Formula, Method, Remark, Effective work function (EWF) [eV], Work function of the separated electrode [eV], Unrelaxed work of separation [J/m²]
Pt3Ir on amorphous SiO2, DFT-r2SCAN, a learned potential made the glass, 5.147, 5.374, 0.464